Computed values

A H interstitial in B3 aluminum monophosphide (charge -1) was studied in DFT (PBEsol) (remark: rough, as an atom is too loosely held to be harmonic), where its on-site force constant of H (softest direction) equals 2.1 eV/Å², its on-site force constant of H (intermediate direction) equals 2.5 eV/Å² and its on-site force constant of H (stiffest direction) equals 2.8 eV/Å².

Within DFT (PBEsol), H at the Se position in zinc monoselenide (charge +1, H relaxed off the site) is found to have an on-site force constant of H (softest direction) of 1.2 eV/Å², an on-site force constant of H (intermediate direction) of 2.1 eV/Å² and an on-site force constant of H (stiffest direction) of 5.4 eV/Å².